Formula & System & Theory & Remark & Bond length Mo-O [Å] & Shortest bond length Mo-Mo [Å] & Longest bond length Mo-Mo [Å] & Bond length Mo-Cl (to the adsorbate) [Å] \\
\hline
O-covered Mo(110) (0.50 ML, threefold sites, 2×1) & surface Mo atom (bonded to O and 10 Mo, and to Cl of the adsorbate; 1.1 Å below the adsorbate-free surface's top heavy atom; one of 2 alike) beside intact adsorbed TaCl5, θ = 0.89 nm⁻² & r2SCAN+rVV10 & at best metastable, as a reacted form is lower & 2.05 & 2.63 & 3.18 & 2.65 \\